First-principles data

Crystal, Case, Functional, Remark, Result
amorphous Si3N4 with 4.3 F and 4.3 NH per nm², "reaction N-H* + MoCl5 → N-MoCl4* + HCl, 1.16 nm² cell, gas at 10 Pa", transition-state theory on rev-vdW-DF2//r²SCAN+rVV10, not checked against measurements; its edge-sharing tetrahedra may be unusually reactive; one patch of a glass that a learned potential made; the slab has a lower form, "E_a,des of the gaseous product at 250 °C (Arrhenius) 0.31 eV; log10 of the desorption rate constant of the gaseous product in s⁻¹ at 250 °C 11.8"
hydroxylated m-ZrO2(-111) with 4.5 bridging OH/nm², "reaction Ru(PhEt)(Et-chd) → Ru(PhEt)* + Et-chd (Ru(PhEt)(Et-chd) = (1-ethyl-1,4-cyclohexadiene)(ethylbenzene)ruthenium), 1.33 nm² supercell, gas pressure 10 Pa", transition-state theory on optB88-vdW//r²SCAN+rVV10, not checked against measurements; a structure isn't fully relaxed; with estimated vibrations, "E_a,des of the gaseous product at 250 °C (Arrhenius) 0.66 eV; log10 of the desorption rate constant of the gaseous product in s⁻¹ at 250 °C 8.4"
amorphous SiO2 with 4.1 OH/nm², "reaction O-H* + Hf(OtBu)4 → O-Hf(OtBu)3* + tBuOH (Hf(OtBu)4 = tetrakis(tert-butoxo)hafnium) at a full inhibitor layer of acetic acid (bound by AcOH + OH* → C2H3O2* + H2O; 3.4 per nm²), less one molecule per cell,, 1.45 nm² supercell, gas pressure 10 Pa", transition-state theory on optB88-vdW//r²SCAN+rVV10, not checked against measurements; one patch of a glass that a learned potential made; the separated products may be too high; the slab has a lower form; with estimated vibrations, "E_a,des of the gaseous product at 250 °C (Arrhenius) 0.66 eV; log10 of the desorption rate constant of the gaseous product in s⁻¹ at 250 °C 9.1"
bare W(110) surface, "reaction C6H9* + H2 → hexyne + H* at a full inhibitor layer of 3-hexyne (bound by hexyne → C6H9* + ½ H2; 3.4 per nm²), 1.48 nm² supercell, gas pressure 10 Pa", transition-state theory on optB88-vdW//r²SCAN+rVV10, r2SCAN+rVV10 missed its lab check on layers' densities and losses, "E_a,des of the gaseous product at 250 °C (Arrhenius) 3.59 eV; log10 of the desorption rate constant of the gaseous product in s⁻¹ at 250 °C -13.9"
(110) face of silicon in which every outermost atom carries one hydrogen atom, "reaction Si-H* + Si2H6 → Si-SiH3* + SiH4, 1.25 nm² supercell, gas pressure 10 Pa", transition-state theory on ωB97M-V//r²SCAN+rVV10, not checked against measurements, "E_a,des of the gaseous product at 250 °C (Arrhenius) 0.08 eV; log10 of the desorption rate constant of the gaseous product in s⁻¹ at 250 °C 12.5"
amorphous Al2O3 with 7.2 OH/nm², "reaction O-H* + APTES → O-Si(OEt)2(C3H8N)* + EtOH (APTES = (3-aminopropyl)triethoxysilane), 1.11 nm² supercell, gas pressure 10 Pa", transition-state theory on ωB97M-V//r²SCAN+rVV10, not checked against measurements; one patch of a glass that a learned potential made; the slab has a lower form, "E_a,des of the gaseous product at 250 °C (Arrhenius) 0.90 eV; log10 of the desorption rate constant of the gaseous product in s⁻¹ at 250 °C 8.5"
amorphous HfO2 with 6.7 OH/nm², "reaction OH* + HexSH → C6H13S* + H2O (HexSH = hexanethiol), 1.19 nm² supercell, gas pressure 10 Pa", transition-state theory on r²SCAN+rVV10, not checked against measurements; one patch of a glass that a learned potential made, "E_a,des of the gaseous product at 250 °C (Arrhenius) 0.77 eV; log₁₀ of the Arrhenius prefactor for desorption of the gaseous reaction product, in s⁻¹, at 250 °C 16.4; log10 of the desorption rate constant of the gaseous product in s⁻¹ at 250 °C 9.0"
bare Cu(111) surface, "reaction C6H13S* + H2 → HexSH + H* at a full inhibitor layer of hexanethiol (bound by HexSH → C6H13S* + ½ H2; 6.1 per nm²), 1.48 nm² supercell, gas pressure 10 Pa", transition-state theory on optB88-vdW//r²SCAN+rVV10, r2SCAN+rVV10 missed its lab check on layers' densities and losses, "E_a,des of the gaseous product at 250 °C (Arrhenius) 1.43 eV; log10 of the desorption rate constant of the gaseous product in s⁻¹ at 250 °C 5.7"